Simulation summary

VAlO3(100) surface in #11, film thickness 9.8 Å by vdW-DF2 (remark: not the ground state; doubtful: it includes the strain energy of another functional's geometry) → surface energy 1.47 J/m²
SnSeTe(001) surface in #62, film thickness 8.8 Å by HSEsol (remark: doubtful: it includes the strain energy of another functional's geometry) → surface energy 0.16 J/m²
CuTa2O6(001) surface in #2, film thickness 17.8 Å by HSE12s (remark: not the ground state; doubtful: it includes the strain energy of another functional's geometry) → surface energy 1.43 J/m²
LaAg2Al2(100) surface in #129, film thickness 8.8 Å by PET-MAD-S 1.6 (machine-learned potential) → surface energy 1.20 J/m²
CoPtSi2 in P21, (001) surface, 14.1 Å film by MACE-MPA-0 (machine-learned potential) → surface energy 1.23 J/m²
RbCuF3(100) surface in #140, film thickness 11.8 Å by r²SCAN → surface energy 0.40 J/m²
La2NiSb(010) surface in #62, film thickness 4.5 Å by r²SCAN → surface energy 1.05 J/m²
BaPtPdIn2(100) surface in #129, film thickness 7.1 Å by PET-MAD-S 1.6 (machine-learned potential) (remark: doubtful: the cells may differ in a second way, such as a distortion that only some of them made, so their differences needn't come from the stated change) → surface energy 0.82 J/m²
Sc2Rh3Ga(10-10) surface in #164, film thickness 11.4 Å by HSE06 (remark: doubtful: it includes the strain energy of another functional's geometry) → surface energy 2.07 J/m²
SrMgSi in Pnma, (100) surface, 3.9 Å film by PBEsol → surface energy 0.93 J/m²
NaCa3Bi2H(100) surface in #71, film thickness 11.5 Å by PBEsol → surface energy 0.89 J/m²
Pb3SnSe2Te2(010) surface in #8, film thickness 11.0 Å by r²SCAN → surface energy 0.34 J/m²
Ta2AlC MAX phase in P63/mmc, (11-20) surface, 6.1 Å film by PBEsol → surface energy 3.09 J/m²
B3N2P(100) surface in #119, film thickness 8.3 Å by rev-vdW-DF2 (remark: doubtful: it includes the strain energy of another functional's geometry) → surface energy 1.46 J/m²
NaZr2AsTe2(11-20) surface in #166, film thickness 5.9 Å by rMS-RPBEl (remark: doubtful: it includes the strain energy of another functional's geometry) → surface energy 0.69 J/m²
Ag2Zn3Ga2(001) surface in #12, film thickness 6.5 Å by GAM (remark: doubtful: it includes the strain energy of another functional's geometry) → surface energy 0.61 J/m²
Ca5MgS6(010) surface in #12, film thickness 11.8 Å by r²SCAN → surface energy 1.00 J/m²
LaZr2Ga2(100) surface in #139, film thickness 8.5 Å by r²SCAN → surface energy 1.51 J/m²
Heusler YAu2In in Fm-3m, (110) surface, 7.3 Å film by SevenNet-l3i5 (machine-learned potential) → surface energy 0.65 J/m²
ordered Ta0.5Nb1.5CN(11-20) surface in #187, film thickness 7.5 Å by r²SCAN → surface energy 3.13 J/m²
Ti4InBiN2(11-20) surface in #187, film thickness 6.4 Å by HSE06 (remark: doubtful: it includes the strain energy of another functional's geometry) → surface energy 1.35 J/m²
RbMgCrF6(11-20) surface in #149, film thickness 10.5 Å by PBEsol+U (remark: doubtful: it includes the strain energy of another functional's geometry) → surface energy 0.77 J/m²
TaTiSi2(11-20) surface in #166, film thickness 5.4 Å by PBEsol → surface energy 2.13 J/m²
Mn2Fe in C2/m, (100) surface, 17.3 Å film by BEEF-vdW (remark: doubtful: it includes the strain energy of another functional's geometry) → surface energy 3.39 J/m²